Calculated properties

| Crystal | Symmetry | Case | Method | Remark | Result |
|---|---|---|---|---|---|
| O3Sn2Zn | #31 | - | HSE06+BSE | - | median energy of the optical transitions 3.691 eV |
| CSb2Ti4 | - | thin (001)-oriented layer, ≈14-Å-thick layer with the outermost Ti substituted by Sc, indices in the ordered crystal's lattice basis | PBEsol | - | mean distance to the nearest neighbour 2.314 Å; height between the outermost atoms 11.38 Å; distance from a replaced site to the nearest atom of the rest of the film 2.140 Å |
| O7P2Zr | #58 | (0 0 1) surface plane, slab thickness = 8.2 Å | HSE06 | - | electron affinity 4.98 eV |
| Ag2Si2Sr | #139 | La_Sr defect, substitution level 1/5 | PBEsol | - | density of states within about 0.4 eV of the Fermi level 0.304 states/eV per atom |
| CrIn2SbO8 | Cmmm | S substituting for O (next to 1 Cr), 1 in 16 | HSE12 | - | net spin moment of the cell 2 μB; largest spin moment on one atom 2.021 μB |
| Ir4Sb3SnSr2 | #115 | neutral V_Sr defect, 30-atom supercell, elemental reference states | PBEsol | - | defect formation energy 3.60 eV |
| BiLaTeY | #160 | neutral V_Y defect, periodic cell with 52 atoms | r2SCAN | - | density of states within about 0.4 eV of the Fermi level 0.389 states/eV per atom |
| Au2NbZn3 | #123 | - | MACE-MPA-0 (machine-learned potential) | - | elastic constant C44 52.02 GPa; Poisson's ratio (Hill average) 0.370; longitudinal speed of sound in a polycrystal 3.878 km/s; transverse speed of sound in a polycrystal 1.764 km/s; elastic Debye temperature 234.6 K |
| CuBC4N4 | P-43m | Zn substituting for N, 1 in 16 | r2SCAN | - | substitution energy 5.19 eV |
| Pd2InF8 | C2/m | O substituting for F (site 3 of 3), 1 in 24 | r2SCAN | - | substitution energy 2.73 eV |
| BiLa2S | #166 | (11-20) surface plane, slab thickness = 10.9 Å | LDA | doubtful: it includes the strain energy of another functional's geometry | surface energy 0.99 J/m² |
| Nb5Te | #65 | (0 1 0) surface plane, slab thickness = 20.6 Å | r2SCAN | - | density of states within about 0.2 eV of the Fermi level 0.822 states/eV per atom |
| NSnY2 | #194 | C_N defect, substitution level 1/8 | PBEsol | - | density of states within about 0.4 eV of the Fermi level 0.349 states/eV per atom |
| Ni3O8V2 | #64 | Nb_V defect, substitution level 1/4 | r2SCAN | - | net spin moment of the cell 12 μB; largest spin moment on one atom 1.651 μB |
| PdZn3 | #139 | neutral V_Zn defect (site 1 of 2), periodic cell with 36 atoms | HSE06 | - | density of states within about 0.4 eV of the Fermi level 0.220 states/eV per atom |
| ZrNi8Zn3 | P3m1 | - | N12 | - | density of states within about 0.4 eV of the Fermi level 0.968 states/eV per atom |
| C6Mo3Si2Ti | #156 | B_C defect (site 5 of 6), substitution level 1/24 | LDA | doubtful: it includes the strain energy of another functional's geometry | substitution energy 0.59 eV |
| Bi2LaSb2 | #63 | (1 0 0) surface plane, slab thickness = 4.5 Å | PBEsol | - | surface energy 0.58 J/m² |
| Cd12Hg4PS15 | #44 | - | HSE06 | - | computed widest gap near the Fermi level 1.032 eV; computed gap between filled and empty levels 0.000 eV |
| BaAgBi | P4/nmm | (100) surface, 5.0 Å film | PBEsol | - | surface energy 0.59 J/m² |
| Ca4Cu | #221 | - | r2SCAN | - | lattice constant a 5.703 Å |
| N3Zr4 | #2 | Hf_Zr defect (5-fold site), substitution level 1/16 | PBEsol | - | substitution energy 0.08 eV |
| Ca2Pb3As3O12Br | P63/m | - | PBEsol | - | bulk modulus 64 GPa |
| HfPdZn4 | #123 | (1 1 0) surface plane, slab thickness = 10.6 Å | HSE06 | - | density of states within about 0.2 eV of the Fermi level 0.399 states/eV per atom |
| LaIn2BiSe4 | P2/m | neutral In vacancy (site 2 of 2), 32-atom cell, from the pure elements | HSE06 | doubtful: it includes the strain energy of another functional's geometry | defect formation energy 0.71 eV |
| Se10Sn3Ta2 | #2 | neutral V_Se defect (site 2 of 5), periodic cell with 30 atoms | rVV10 | doubtful: the average over energy may be far from the value at the Fermi level itself, and can even change the other way | density of states within about 0.4 eV of the Fermi level 0.325 states/eV per atom |
| GeMn2Rh3 | #164 | (11-20) surface plane, slab thickness = 8.5 Å | WC | - | work function 4.57 eV |
| BaN4WZr | #11 | - | r2SCAN | doubtful | hole mass (harmonic mean over directions) 1.545 m_e |
| CoPS | #31 | (0 1 0) surface plane, slab thickness = 4.4 Å | PET-OMat-S (machine-learned potential) | - | surface energy 1.27 J/m² |
| MgPtSc | #62 | neutral V_Pt defect, 24-atom supercell, elemental reference states | r2SCAN | - | defect formation energy 3.19 eV |
| Hf2InPt2Sb | #122 | (1 1 0) surface plane, slab thickness = 8.9 Å | LDA | - | computed band gap 0.00 eV |
| Cu5Pd4 | #71 | - | PET-MAD-S 1.6 (machine-learned potential) | - | lowest optical phonon at the zone centre (negative if imaginary) 43.34 cm⁻¹ |